Hf2NiSi2 in P4/mbm; r2SCAN meta-GGA; ε2 at 0.5 eV excluding the intraband (Drude) term 21; ε2 at 0.75 eV excluding the intraband (Drude) term 34; ε2 at 1 eV excluding the intraband (Drude) term 25; ε2 at 1.25 eV excluding the intraband (Drude) term 28; ε2 at 1.5 eV excluding the intraband (Drude) term 29; ε2 at 2 eV excluding the intraband (Drude) term 21
BaBi2CuPt in P2_1/m; r2SCAN+rVV10; ε2 at 0.5 eV excluding the intraband (Drude) term 47; ε2 at 0.75 eV excluding the intraband (Drude) term 36; ε2 at 1 eV excluding the intraband (Drude) term 23; ε2 at 1.25 eV excluding the intraband (Drude) term 18; ε2 at 1.5 eV excluding the intraband (Drude) term 16; ε2 at 2 eV excluding the intraband (Drude) term 12
AsBiSSn in Pmm2; r2SCAN+rVV10; ε2 at 3 eV excluding the intraband (Drude) term 17; ε2 at 5 eV excluding the intraband (Drude) term 5.5
BaIr4Ga6 in P-6m2; r2SCAN meta-GGA; ε2 at 3 eV excluding the intraband (Drude) term 11; ε2 at 5 eV excluding the intraband (Drude) term 8.1
AuCuMg4Pd2 in R-3m; r2SCAN meta-GGA; ε2 at 3 eV excluding the intraband (Drude) term 5.9; ε2 at 5 eV excluding the intraband (Drude) term 2.9
C3Nb5Sc in C2/m; r2SCAN meta-GGA; ε2 at 3 eV excluding the intraband (Drude) term 14; ε2 at 5 eV excluding the intraband (Drude) term 10
Pt6Al2B in Fm-3m; r2SCAN meta-GGA; ε2 at 3 eV excluding the intraband (Drude) term 12; ε2 at 5 eV excluding the intraband (Drude) term 7.8
MoNb5 in Cmmm; r2SCAN meta-GGA; ε2 at 3 eV excluding the intraband (Drude) term 19; ε2 at 5 eV excluding the intraband (Drude) term 22